initially unpassivated ZrN(100) with hydrogen adsorbed to an areal density of 28.6 atoms/nm², reaction 1/2 H2(g) → H(surface), in-plane supercell area: 0.84 nm2 by rev-vdW-DF2//r2SCAN+rVV10 (remark: not checked against measurements; a rebuilt layer, which a real surface needn't reach) → ΔEr averaged over coverage from 0 to this value -0.02 eV, coverage-averaged reaction energy, 19.1 nm⁻² → this coverage -0.02 eV
initially bare Si(111), with adatoms and rest atoms (2×2), after adsorbing 1.3 Cl per nm², reaction 1/2 Cl2(g) → Cl(surface), 1.53 nm² cell by RPBE//r2SCAN+rVV10 (remark: r2SCAN+rVV10 missed its lab check on metals) → ΔEr averaged over coverage from 0 to this value -2.28 eV
initially bare tetragonal SrTiO3(001), SrO-ended, after replacing 7.4 O per nm² by S, reaction O(surface) + 1/2 S2(g) → S(surface) + 1/2 O2(g), 1.21 nm² cell by HSE06//r2SCAN+rVV10 (remark: not checked against measurements; a rebuilt layer, which a real surface needn't reach) → ΔEr averaged over coverage from 0 to this value 1.36 eV
Ge(111), with one H on each top Ge atom, after replacing 2.4 H per nm² by F, reaction H(surface) + HF(g) → F(surface) + H2(g), 1.25 nm² cell by RPBE//r2SCAN+rVV10 (remark: r2SCAN+rVV10 missed its lab check on metals) → ΔEr averaged over coverage from 0 to this value -0.32 eV, coverage-averaged reaction energy, 0.8 nm⁻² → this coverage -0.30 eV
GaN(0001), with NH2 on three in four of the top Ga atoms and NH3 on the rest, after replacing 8.6 NH2 per nm² by Br, reaction NH2(surface) + HBr(g) → Br(surface) + NH3(g), 1.05 nm² cell by HSE06//r2SCAN+rVV10 (remark: not checked against measurements; a rebuilt layer, which a real surface needn't reach; the polar slab has an unscreened field) → ΔEr averaged over coverage from 0 to this value -0.64 eV
4H-SiC(000-1) with a full H monolayer on the surface C atoms, after 3.1 nm⁻² of the H have been replaced by I, reaction H(surface) + 1/2 I2(g) → I(surface) + 1/2 H2(g), in-plane supercell area: 0.98 nm2 by HSE06//r2SCAN+rVV10 (remark: r2SCAN+rVV10 missed its lab check on metals; on the hexagonally stacked one of this polytype's two terraces) → ΔEr averaged over coverage from 0 to this value 0.56 eV